Computed values

With HSE06 on r²SCAN geometries, we obtain for an O atom (bonded to 3 Ga at 1.83 to 2.03 Å) in amorphous phase of In-Ga-Zn-O with 1:2:1 cation stoichiometry (melt-quench model no. 2, without defects) (remark: such values missed their lab check; a learned potential made the glass) a NQCC C_Q for ¹⁷O of 5.45 MHz.
With LAK on r²SCAN geometries, we obtain for an O atom (bonded to 1 In and 2 Ga; 3.21 Å from the defect) at an O vacancy (charge +2; the missing O was bonded to 2 In and 1 Ga; nearest metals In at 2.1 Å, In at 2.7 Å, Ga at 3.0 Å, Ga at 3.1 Å and Ga at 3.2 Å) in amorphous In-Ga oxide (In:Ga = 1:1) (remark: such values missed their lab check; a learned potential made the glass; includes a lasting rearrangement of the glass) a NQCC C_Q for ¹⁷O of 4.47 MHz.
With HSE06 on r²SCAN geometries, we obtain for an O atom (bonded to 3 In and 1 Ga; 3.26 Å from the defect) at an O vacancy holding one H (charge +1; as H on metal; the missing O was bonded to 1 In, 2 Ga and 1 Zn; nearest metals Ga at 1.9 Å, Zn at 2.1 Å, In at 2.3 Å, Ga at 2.5 Å and Ga at 2.9 Å) in non-crystalline InGaZnO4 (remark: such values missed their lab check; a learned potential made the glass) a NQCC C_Q for ¹⁷O of 2.41 MHz.
Calculations on an O atom (bonded to 2 In and 2 Zn; 3.15 Å from the defect) at interstitial H (charge -1; as H on metal; nearest metals Zn at 1.6 Å, Zn at 1.7 Å, In at 2.6 Å, In at 2.7 Å and In at 3.5 Å) in amorphous phase of In-Ga-Zn-O with 3:1:1 cation stoichiometry with r²SCAN (remark: such values missed their lab check; a learned potential made the glass; usually not the lowest form at this charge; includes a lasting rearrangement of the glass; the sign means little, as η is near 1) yield a NQCC C_Q for ¹⁷O of 2.11 MHz and a ηQ of 0.93.
With HSE06 on r²SCAN geometries, we obtain for an O atom (bonded to 1 Ga and 2 Zn; 3.14 Å from the defect) at an O vacancy (charge +2; the missing O was bonded to 2 Ga and 2 Zn; nearest metals Ga at 2.5 Å, Zn at 2.6 Å, Zn at 3.0 Å, Ga at 3.1 Å and Zn at 3.1 Å) in Ga-Zn-O in the amorphous phase (Ga:Zn at. ratio 1:1) (remark: such values missed their lab check; a learned potential made the glass) a NQCC C_Q for ¹⁷O of 4.06 MHz.
With LAK on r²SCAN geometries, we obtain for an O atom (neighbours In at 2.08 Å (which has 4 O), In at 2.17 Å (5 O), In at 2.33 Å (6 O), In at 2.35 Å (5 O); 2.71 Å from the defect) at an O vacancy holding one H (charge +1; as H on metal; the missing O was bonded to 3 In and 1 Ga; nearest metals In at 2.0 Å, In at 2.2 Å, In at 2.3 Å, Ga at 2.8 Å and Zn at 3.2 Å) in amorphous In-Ga-Zn oxide (In:Ga:Zn = 3:1:2) (remark: such values missed their lab check; a learned potential made the glass) a NQCC C_Q for ¹⁷O of 4.61 MHz and a ηQ of 0.30.
Calculations on an O atom (bonded to 1 In and 2 Ga; 3.93 Å from the defect) at interstitial H (charge -1; as a hydroxyl; nearest metals Zn at 2.4 Å, In at 2.7 Å, In at 2.8 Å, Ga at 2.8 Å and Ga at 3.0 Å) in amorphous phase of In-Ga-Zn-O with 1:3:2 cation stoichiometry with LAK on r²SCAN geometries (remark: such values missed their lab check; a learned potential made the glass; it may ionize in a larger cell; metals trap two of the electrons, and in HSE06 such forms are almost never as stable as charge +1) yield a NQCC C_Q for ¹⁷O of 4.00 MHz.
With HSE06 on r²SCAN geometries, we obtain for an O atom (bonded to 3 Ga; 3.08 Å from the defect) at interstitial H (charge -1; as a hydroxyl; nearest metals Ga at 2.4 Å, Ga at 2.4 Å, Ga at 2.5 Å, Ga at 2.8 Å and Ga at 3.2 Å) in non-crystalline Ga2O3 (remark: such values missed their lab check; a learned potential made the glass; metals trap two of the electrons, and in HSE06 such forms are almost never as stable as charge +1; includes a lasting rearrangement of the glass) a NQCC C_Q for ¹⁷O of 5.20 MHz.
With r²SCAN, we obtain for an O atom (bonded to 3 In and 1 Zn; 3.82 Å from the defect) at interstitial H (charge +1; as a hydroxyl; nearest metals Zn at 2.3 Å, Zn at 2.4 Å, In at 2.4 Å, Zn at 2.4 Å and In at 2.8 Å) in In-Zn-O in the amorphous phase (In:Zn at. ratio 1:2) (remark: such values missed their lab check; a learned potential made the glass) a NQCC C_Q for ¹⁷O of 1.75 MHz and a ηQ of 0.86.
Calculations on an O atom (bonded to 4 In; 3.10 Å from the defect) at interstitial H (charge -1; as H on metal; nearest metals In at 1.9 Å, In at 1.9 Å, In at 2.8 Å, In at 3.0 Å and In at 3.3 Å) in amorphous In-Ga oxide (In:Ga = 2:1) with r²SCAN (remark: such values missed their lab check; a learned potential made the glass; usually not the lowest form at this charge; includes a lasting rearrangement of the glass) yield a NQCC C_Q for ¹⁷O of -2.48 MHz and a ηQ of 0.73.
With HSE06 on r²SCAN geometries, we obtain for an O atom (bonded to 3 In and 1 Zn at 2.06 to 2.18 Å) in amorphous phase of In-Ga-Zn-O with 4:2:3 cation stoichiometry (melt-quench model no. 6, without defects) (remark: such values missed their lab check; a learned potential made the glass) a NQCC C_Q for ¹⁷O of -3.28 MHz.
Calculations on an O atom (bonded to 2 Ga and 2 Zn; to 2 Ga and 1 Zn without the defect; 3.44 Å from the defect) at interstitial H (charge -1; as a hydroxyl; nearest metals Zn at 2.3 Å, Zn at 2.4 Å, Ga at 2.6 Å, Ga at 2.6 Å and Ga at 2.9 Å) in amorphous Ga-Zn oxide (Ga:Zn = 1:2) with LAK on r²SCAN geometries (remark: such values missed their lab check; a learned potential made the glass; metals trap two of the electrons, and in HSE06 such forms are almost never as stable as charge +1) yield a NQCC C_Q for ¹⁷O of 3.32 MHz.
With HSE06 on r²SCAN geometries, we obtain for an O atom (bonded to 2 In and 2 Zn; 3.25 Å from the defect) at an O vacancy holding one H (charge +1; as H on metal; the missing O was bonded to 1 Ga and 2 Zn; nearest metals Ga at 1.8 Å, Zn at 2.0 Å, Zn at 2.3 Å, Zn at 2.9 Å and Zn at 3.2 Å) in amorphous phase of In-Ga-Zn-O with 5:1:3 cation stoichiometry (remark: such values missed their lab check; a learned potential made the glass) a NQCC C_Q for ¹⁷O of 3.26 MHz.
With LAK on r²SCAN geometries, we obtain for an O atom (bonded to 3 In; 2.95 Å from the defect) at an O vacancy holding one H (charge +1; as H on metal; the missing O was bonded to 4 In; nearest metals In at 2.2 Å, In at 2.2 Å, In at 2.5 Å, In at 3.1 Å and Zn at 3.4 Å) in amorphous phase of In-Ga-Zn-O with 10:1:1 cation stoichiometry (remark: such values missed their lab check; a learned potential made the glass) a NQCC C_Q for ¹⁷O of 4.09 MHz.
With HSE06 on r²SCAN geometries, we obtain for an O atom (bonded to 2 In and 2 Zn; 3.68 Å from the defect) at an O vacancy holding one H (charge -1; as H on metal; the missing O was bonded to 2 In, 1 Ga and 1 Zn; nearest metals Zn at 1.8 Å, In at 1.8 Å, Zn at 2.5 Å, In at 2.7 Å and In at 3.5 Å) in amorphous phase of In-Ga-Zn-O with 4:1:1 cation stoichiometry (remark: such values missed their lab check; a learned potential made the glass; it may ionize in a larger cell; metals trap two of the electrons, and in HSE06 such forms are almost never as stable as charge +1) a NQCC C_Q for ¹⁷O of 2.01 MHz.
Calculations on an O atom (bonded to 1 Ga and 3 Zn; 2.85 Å from the defect) at an O vacancy (charge +2; the missing O was bonded to 1 In and 3 Zn; nearest metals Zn at 2.0 Å, Zn at 2.3 Å, In at 2.4 Å, Zn at 2.6 Å and Zn at 3.3 Å) in amorphous phase of In-Ga-Zn-O with 1:1:4 cation stoichiometry with LAK on r²SCAN geometries (remark: such values missed their lab check; a learned potential made the glass) yield a NQCC C_Q for ¹⁷O of -2.32 MHz.
With LAK on r²SCAN geometries, we obtain for an O atom (neighbours Ga at 1.83 Å (which has 4 O), Zn at 2.05 Å (4 O), Zn at 2.20 Å (4 O), In at 2.24 Å (5 O); 3.28 Å from the defect) at an O vacancy (charge +2; the missing O was bonded to 1 Ga and 3 Zn; nearest metals Zn at 2.1 Å, Zn at 2.4 Å, Ga at 2.5 Å, Ga at 2.9 Å and Zn at 3.2 Å) in amorphous In-Ga-Zn oxide (In:Ga:Zn = 1:3:6) (remark: such values missed their lab check; a learned potential made the glass; the structure isn't a minimum in HSE06; includes a lasting rearrangement of the glass) a NQCC C_Q for ¹⁷O of -2.36 MHz and a ηQ of 0.76.
With LAK on r²SCAN geometries, we obtain for an O atom (bonded to 2 In and 1 Ga; 3.40 Å from the defect) at an O vacancy (charge +2; the missing O was bonded to 2 In and 1 Zn; nearest metals In at 2.5 Å, In at 2.5 Å, Zn at 2.6 Å, Ga at 2.7 Å and Ga at 3.4 Å) in amorphous In-Ga-Zn oxide (In:Ga:Zn = 2:1:1) (remark: such values missed their lab check; a learned potential made the glass) a NQCC C_Q for ¹⁷O of 4.96 MHz.
With LAK on r²SCAN geometries, we obtain for an O atom (bonded to 3 In and 1 Ga; to 3 In without the defect; 3.05 Å from the defect) at interstitial H (charge +1; as a hydroxyl; nearest metals Ga at 2.3 Å, Zn at 2.5 Å, Zn at 2.9 Å, In at 3.0 Å and In at 3.1 Å) in amorphous phase of In-Ga-Zn-O with 2:2:1 cation stoichiometry (remark: such values missed their lab check; a learned potential made the glass) a NQCC C_Q for ¹⁷O of -1.23 MHz.
Calculations on an O atom (bonded to 1 In and 3 Zn; 2.82 Å from the defect) at an O vacancy (charge 0; the missing O was bonded to 1 In and 3 Zn; nearest metals Zn at 1.7 Å, In at 1.9 Å, Zn at 1.9 Å, Zn at 2.2 Å and Zn at 3.0 Å) in In-Zn-O in the amorphous phase (In:Zn at. ratio 1:3) with LAK on r²SCAN geometries (remark: such values missed their lab check; a learned potential made the glass; it may ionize in a larger cell) yield a NQCC C_Q for ¹⁷O of 2.95 MHz.
Calculations on an O atom (neighbours Zn at 1.96 Å (which has 4 O), Zn at 2.02 Å (4 O), In at 2.09 Å (4 O), Zn at 2.10 Å (4 O); 2.3 Å from the defect) at an O vacancy (charge 0; the missing O was bonded to 2 In and 2 Zn; nearest metals Zn at 2.1 Å, In at 2.3 Å, Zn at 2.3 Å, In at 2.5 Å and Zn at 2.9 Å) in amorphous phase of In-Ga-Zn-O with 5:1:6 cation stoichiometry with r²SCAN (remark: such values missed their lab check; a learned potential made the glass; it may ionize in a larger cell) yield a NQCC C_Q for ¹⁷O of -2.15 MHz and a ηQ of 0.30.
Calculations on an O atom (bonded to 1 In and 2 Ga; 2.62 Å from the defect) at an O vacancy (charge +2; the missing O was bonded to 3 In and 1 Ga; nearest metals Ga at 2.1 Å, In at 2.3 Å, In at 2.4 Å, In at 2.8 Å and Zn at 2.9 Å) in amorphous phase of In-Ga-Zn-O with 3:2:1 cation stoichiometry with HSE06 on r²SCAN geometries (remark: such values missed their lab check; a learned potential made the glass; includes a lasting rearrangement of the glass) yield a NQCC C_Q for ¹⁷O of 4.97 MHz.
With HSE06 on r²SCAN geometries, we obtain for an O atom (bonded to 1 Ga and 3 Zn at 1.85 to 2.08 Å) in amorphous phase of In-Ga-Zn-O with 2:1:2 cation stoichiometry (melt-quench model no. 3, without defects) (remark: such values missed their lab check; a learned potential made the glass) a NQCC C_Q for ¹⁷O of -2.93 MHz.
Calculations on an O atom (bonded to 1 In and 3 Zn at 1.87 to 2.26 Å) in amorphous phase of In-Ga-Zn-O with 1:1:2 cation stoichiometry (melt-quench model no. 1, without defects) with r²SCAN with semicore states (remark: such values missed their lab check; a learned potential made the glass) yield a NQCC C_Q for ¹⁷O of 1.57 MHz.
Calculations on an O atom (bonded to 4 In at 2.11 to 2.23 Å) in amorphous In2O3 (defect-free, quenched sample 2) with r²SCAN (remark: such values missed their lab check; a learned potential made the glass) yield a NQCC C_Q for ¹⁷O of -2.33 MHz and a ηQ of 0.37.
Calculations on an O atom (of a hydroxyl; neighbours Zn at 1.98 Å (which has 4 O), In at 2.17 Å (4 O), In at 2.21 Å (6 O); H at 1.012 Å; 1.01 Å from the defect) at interstitial H (charge -1; as a hydroxyl; nearest metals Zn at 2.4 Å, Ga at 2.5 Å, In at 2.7 Å, In at 2.7 Å and In at 2.7 Å) in amorphous phase of In-Ga-Zn-O with 2:1:3 cation stoichiometry with LAK on r²SCAN geometries (remark: such values missed their lab check; a learned potential made the glass; metals trap two of the electrons, and in HSE06 such forms are almost never as stable as charge +1; includes a lasting rearrangement of the glass) yield a NQCC C_Q for ¹⁷O of -3.55 MHz and a ηQ of 0.35.